DFT results

## Mn3Cr2Si3O12 (Ia-3d), neutral O vacancy, O-rich
r²SCAN+U results
energy of formation: 5.90 eV

## Ti2Sn3O10 (P-421m), neutral O vacancy, O-rich
r2SCAN meta-GGA results
energy of formation: 4.33 eV

## MgCoP4O12 (C2/c, No. 15), neutral O vacancy defect (VO), O-rich regime
r²SCAN+U results
energy of formation: 4.30 eV

## MgGe(BO3)2 (R-3, No. 148), neutral O vacancy defect (VO), O-rich regime
r2SCAN meta-GGA results
energy of formation: 6.00 eV